Computed values

compound & symmetry & theory & result \\
\hline
NbO2F & Cc & r²SCAN & m*_DOS (electrons) 2.9 mₑ; effective density of states in the conduction band at 300 K 1.2e+20 per cm³; gap to the next-higher conduction band 0.36 eV; mh* 2.5 mₑ; mdh* 9.1 mₑ; VB effective density of states at 300 K 6.9e+20 per cm³ \\
C9H5ClCrO3 & P2_12_12_1 & r²SCAN+rVV10 & mean Bader basin volume V_Bader of Cr 8.9 Å3; mean Bader basin volume V_Bader of H 5.9 Å3; mean Bader basin volume V_Bader of C 10.2 Å3; mean Bader basin volume V_Bader of O 19.4 Å3; mean Bader basin volume V_Bader of Cl 31.0 Å3 \\
K2NaInBr4 & P2/m & r²SCAN+rVV10 & mean atomic volume 33.0 Å^3/atom \\
GdCo3 & R-3m & r²SCAN & mean Bader basin volume V_Bader of Gd 16.5 Å3; mean Bader basin volume V_Bader of Co 14.3 Å3 \\
Sr2PdCu3Ge4 & P-4m2 & r²SCAN & Fermi-level DOS projected onto Sr 4d orbitals (per eV per Sr atom) 0.42; Fermi-level DOS projected onto Pd 4d orbitals (per eV per Pd atom) 0.37; Fermi-level DOS projected onto Cu 3d orbitals (per eV per Cu atom) 0.15; Fermi-level DOS projected onto Ge 4s orbitals (per eV per Ge atom) 0.067; Fermi-level DOS projected onto Ge 4p orbitals (per eV per Ge atom) 0.53 \\
YInAl2 & P4/mmm & r²SCAN & absorptive part of the interband relative permittivity at 3 eV 15; absorptive part of the interband relative permittivity at 5 eV 8.9 \\
Co3PdAl4 & P4/mmm & r²SCAN & bulk modulus K 175 GPa \\
Er2CoGa8 & P4/mmm & r²SCAN & reflectivity for light of wavelength 450 nm 62 %; reflectivity for light of wavelength 550 nm 63 %; reflectivity for light of wavelength 633 nm 64 %; reflectivity for light of wavelength 650 nm 64 % \\